| crystal | symmetry | system | method | result |
|---|---|---|---|---|
| tetragonal Cd2GeSe4 | I-42m | +1.6% (001) biaxial strain | GGA-PBEsol | calculated band gap 1.28 eV |
| monoclinic ordered Ba2SiSe3.5S0.5 | Pm | - | GGA-PBEsol | V/N 28.8 Å³ per atom |